Simulation summary

Calculations on the radium calcium bromide RaCaBr₄ in P2/c with r2SCAN+rVV10 shifted to the HSE06 gap yield an E_onset (direct absorption, α = 1/μm) of 5.61 eV, a theoretical absorption onset relative to the band gap of 0.11 eV, an E_onset (direct absorption, α = 10/μm) of 6.35 eV, a direct absorption coefficient at 589 nm of 0.00 per μm and a maximum theoretical PV efficiency for a 0.5-micrometer-thick absorber (direct absorption only) of 0.0 %.

Calculations on TlCaInCl6 in P-31c with r2SCAN+rVV10 shifted to the HSE06 gap yield an E_onset (direct absorption, α = 1/μm) of 4.31 eV, a theoretical absorption onset relative to the band gap of 0.11 eV, an E_onset (direct absorption, α = 10/μm) of 4.54 eV, a direct absorption coefficient at 589 nm of 0.00 per μm and a maximum theoretical PV efficiency for a 0.5-micrometer-thick absorber (direct absorption only) of 0.0 %.

Calculations on the zinc beryllium fluoride ZnBe₂F₆ in C2/c with r2SCAN shifted to the HSE06 gap yield an E_onset (direct absorption, α = 1/μm) of 9.04 eV, a theoretical absorption onset relative to the band gap of 0.51 eV, an E_onset (direct absorption, α = 10/μm) of 9.98 eV, a direct absorption coefficient at 589 nm of 0.00 per μm and a maximum theoretical PV efficiency for a 0.5-micrometer-thick absorber (direct absorption only) of 0.0 %.

Calculations on RaBi2O4 in C2/m with r2SCAN+rVV10 shifted to the HSE06 gap yield an E_onset (direct absorption, α = 1/μm) of 3.88 eV, a theoretical absorption onset relative to the band gap of 0.19 eV, an E_onset (direct absorption, α = 10/μm) of 4.18 eV, a direct absorption coefficient at 589 nm of 0.00 per μm and a maximum theoretical PV efficiency for a 0.5-micrometer-thick absorber (direct absorption only) of 0.3 %.

With r2SCAN+rVV10 shifted to the HSE06 gap, we obtain for C₁₅H₁₈N₂O₂S in P1̄ an E_onset (direct absorption, α = 1/μm) of 3.98 eV, a theoretical absorption onset relative to the band gap of 0.04 eV, an E_onset (direct absorption, α = 10/μm) of 4.06 eV, a direct absorption coefficient at 589 nm of 0.00 per μm and a maximum theoretical PV efficiency for a 0.5-micrometer-thick absorber (direct absorption only) of 0.0 %.

Calculations on Rb3Na2ReO6 in C2/m with r2SCAN shifted to the HSE06 gap yield an E_onset (direct absorption, α = 1/μm) of 3.90 eV, a theoretical absorption onset relative to the band gap of 0.27 eV, an E_onset (direct absorption, α = 10/μm) of 4.32 eV, a direct absorption coefficient at 589 nm of 0.00 per μm and a maximum theoretical PV efficiency for a 0.5-micrometer-thick absorber (direct absorption only) of 0.1 %.

With r2SCAN+rVV10 shifted to the HSE06 gap, we obtain for the strontium calcium bromide SrCa₅Br₁₂ in C2/m an E_onset (direct absorption, α = 1/μm) of 5.95 eV, a theoretical absorption onset relative to the band gap of 0.19 eV, an E_onset (direct absorption, α = 10/μm) of 6.34 eV, a direct absorption coefficient at 589 nm of 0.00 per μm and a maximum theoretical PV efficiency for a 0.5-micrometer-thick absorber (direct absorption only) of 0.0 %.

Calculations on GaSBr in Pca2₁ with r2SCAN+rVV10 shifted to the HSE06 gap yield an E_onset (direct absorption, α = 1/μm) of 3.90 eV, a theoretical absorption onset relative to the band gap of 0.04 eV, an E_onset (direct absorption, α = 10/μm) of 4.42 eV, a direct absorption coefficient at 589 nm of 0.00 per μm and a maximum theoretical PV efficiency for a 0.5-micrometer-thick absorber (direct absorption only) of 0.1 %.

Calculations on Hf₃O₃N₂ in Cmcm with r2SCAN shifted to the HSE06 gap yield an E_onset (direct absorption, α = 1/μm) of 4.75 eV, a theoretical absorption onset relative to the band gap of 0.17 eV, an E_onset (direct absorption, α = 10/μm) of 4.91 eV, a direct absorption coefficient at 589 nm of 0.00 per μm and a maximum theoretical PV efficiency for a 0.5-micrometer-thick absorber (direct absorption only) of 0.0 %.

With r2SCAN shifted to the HSE06 gap, we obtain for the strontium scandium rhodium oxide Sr₂ScRhO₅ in Cmc2₁ an E_onset (direct absorption, α = 1/μm) of 3.01 eV, a theoretical absorption onset relative to the band gap of 0.11 eV, an E_onset (direct absorption, α = 10/μm) of 3.88 eV, a direct absorption coefficient at 589 nm of 0.00 per μm and a maximum theoretical PV efficiency for a 0.5-micrometer-thick absorber (direct absorption only) of 3.7 %.

Calculations on ZnFe₃P₄O₁₄ in P2₁/c with r2SCAN+U shifted to the HSE06 gap yield an E_onset (direct absorption, α = 1/μm) of 4.68 eV, a theoretical absorption onset relative to the band gap of 1.46 eV, an E_onset (direct absorption, α = 10/μm) of 6.31 eV, a direct absorption coefficient at 589 nm of 0.00 per μm and a maximum theoretical PV efficiency for a 0.5-micrometer-thick absorber (direct absorption only) of 0.0 %.

With r2SCAN+rVV10 shifted to the HSE06 gap, we obtain for C₆H₁₆Cl₂N₂ in P2₁/c an E_onset (direct absorption, α = 1/μm) of 7.26 eV, a theoretical absorption onset relative to the band gap of 0.24 eV, an E_onset (direct absorption, α = 10/μm) of 7.45 eV, a direct absorption coefficient at 589 nm of 0.00 per μm and a maximum theoretical PV efficiency for a 0.5-micrometer-thick absorber (direct absorption only) of 0.0 %.

Calculations on C₁₄H₈Cl₂N₂O₂ in P2₁/c with r2SCAN+rVV10 shifted to the HSE06 gap yield an E_onset (direct absorption, α = 1/μm) of 3.59 eV, a theoretical absorption onset relative to the band gap of 0.42 eV, an E_onset (direct absorption, α = 10/μm) of 3.64 eV, a direct absorption coefficient at 589 nm of 0.00 per μm and a maximum theoretical PV efficiency for a 0.5-micrometer-thick absorber (direct absorption only) of 1.2 %.

With r2SCAN+rVV10 shifted to the HSE06 gap, we obtain for C₁₂H₁₈CdN₂O₆ in C2/c an E_onset (direct absorption, α = 1/μm) of 4.05 eV, a theoretical absorption onset relative to the band gap of 0.01 eV, an E_onset (direct absorption, α = 10/μm) of 4.05 eV, a direct absorption coefficient at 589 nm of 0.00 per μm and a maximum theoretical PV efficiency for a 0.5-micrometer-thick absorber (direct absorption only) of 0.0 %.

Calculations on Ag₂CuSe₂O₆ in C2/m with r2SCAN+rVV10 shifted to the HSE06 gap yield an E_onset (direct absorption, α = 1/μm) of 2.83 eV, a theoretical absorption onset relative to the band gap of 0.01 eV, an E_onset (direct absorption, α = 10/μm) of 3.26 eV, a direct absorption coefficient at 589 nm of 0.00 per μm and a maximum theoretical PV efficiency for a 0.5-micrometer-thick absorber (direct absorption only) of 5.7 %.

With r2SCAN shifted to the HSE06 gap, we obtain for AgBS₂ in R3c an E_onset (direct absorption, α = 1/μm) of 3.08 eV, a theoretical absorption onset relative to the band gap of 0.05 eV, an E_onset (direct absorption, α = 10/μm) of 3.43 eV, a direct absorption coefficient at 589 nm of 0.00 per μm and a maximum theoretical PV efficiency for a 0.5-micrometer-thick absorber (direct absorption only) of 3.6 %.